C6H7NO3S (space group P21/c) by r²SCAN+rVV10 -> C 2p PDOS per atom integrated over occupied states 2.9, carbon 2p band centre (filled states only, valence band top at zero) -4.22 eV, H 1s PDOS per atom integrated over occupied states 0.6, hydrogen 1s band centre (filled states only, valence band top at zero) -6.09 eV, O 2p PDOS per atom integrated over occupied states 4.9, oxygen 2p band centre (filled states only, valence band top at zero) -2.64 eV
CaTa4O8 (space group Cm) by r2SCAN meta-GGA -> Ta 5d PDOS per atom integrated over occupied states 2.8, occupied Ta 5d band centre relative to EF -5.75 eV, O 2p PDOS per atom integrated over occupied states 4.9, occupied O 2p band centre relative to EF -6.53 eV
MnNi9Ge2 (space group P4/mmm) by r2SCAN meta-GGA -> Mn 3d PDOS per atom integrated over occupied states 5.7, occupied Mn 3d band centre relative to EF -2.65 eV, Ni 3d PDOS per atom integrated over occupied states 8.8, occupied Ni 3d band centre relative to EF -2.13 eV, Ge 4s PDOS per atom integrated over occupied states 1.5, occupied Ge 4s band centre relative to EF -9.84 eV
ScNb5C3 (space group C2/m) by r2SCAN meta-GGA -> Sc 3d PDOS per atom integrated over occupied states 1.8, occupied Sc 3d band centre relative to EF -2.30 eV, Nb 4d PDOS per atom integrated over occupied states 4.0, occupied Nb 4d band centre relative to EF -2.66 eV, C 2p PDOS per atom integrated over occupied states 3.2, occupied C 2p band centre relative to EF -4.05 eV
Pt6InAs (space group P4/mmm) by r2SCAN meta-GGA -> As 4s PDOS per atom integrated over occupied states 1.8, occupied As 4s band centre relative to EF -11.68 eV, As 4p PDOS per atom integrated over occupied states 3.1, occupied As 4p band centre relative to EF -6.01 eV
potassium nickel(IV) periodate (KNiIO6) (space group P312) by r2SCAN meta-GGA -> O 2p PDOS per atom integrated over occupied states 4.9, oxygen 2p band centre (filled states only, valence band top at zero) -2.52 eV
Ba8Pt4Au (space group Cm) by r2SCAN meta-GGA -> Ba 5p PDOS per atom integrated over occupied states 6.0, occupied Ba 5p band centre relative to EF -14.14 eV, Pt 5d PDOS per atom integrated over occupied states 9.5, occupied Pt 5d band centre relative to EF -2.87 eV, Au 5d PDOS per atom integrated over occupied states 9.9, occupied Au 5d band centre relative to EF -4.35 eV
Pd2AsTe (space group P21/c) by r2SCAN meta-GGA -> Pd 4d PDOS per atom integrated over occupied states 9.2, occupied Pd 4d band centre relative to EF -3.49 eV, As 4s PDOS per atom integrated over occupied states 1.7, occupied As 4s band centre relative to EF -11.38 eV, As 4p PDOS per atom integrated over occupied states 3.4, occupied As 4p band centre relative to EF -4.16 eV